Calculated properties

At the r2SCAN level, a Zn atom (bonded to 5 O; to 4 O without the defect; 2.59 Å from the defect) at interstitial H (charge -1; as a hydroxyl; nearest metals Ga at 2.4 Å, Zn at 2.6 Å, Ga at 2.6 Å, In at 2.7 Å and In at 2.9 Å) in amorphous InGaZnO4 quenched at 3 K/ps (remark: not checked against measurements; a learned potential made the glass; metals trap two of the electrons, and in HSE06 such forms are almost never as stable as charge +1; includes a lasting rearrangement of the glass; without the cell's charged background, about 0.2 eV higher per unit of positive charge; with the core hole its sign may differ) shows an initial-state Zn 1s core-level binding energy shift relative to the Zn average in the defect-free film of -0.09 eV and an initial-state chemical shift of the Zn 1s XPS binding energy from the same atom's defect-free value of -0.04 eV.